At the MS-PBEl level, ZrPtSTeSe$_{2}$ (Cm) (remark: doubtful: it includes the strain energy of another functional's geometry) shows an alloy formation enthalpy from the Pm parent compounds ZrPtSSe$_{3}$ and ZrPtSTe$_{3}$ of 26.26 meV atom⁻¹.